crystal, space group, case, theory, calculated band gap Eg [eV], observed
BeS, No. 129, -, PBEsol+D3(BJ), 4.66, BeS (F-43m): band gap = 5.5 eV
Mg2STe, No. 160, +3% [1-100]/[0001] shear strain, HISS+SOC, 2.37, -
AcRhH6, No. 166, "biaxially strained by -3% in the (0001) plane, cell otherwise fixed", sX-LDA, 2.67, -
Li2NbPO6, No. 148, -, HSE06, 4.81, -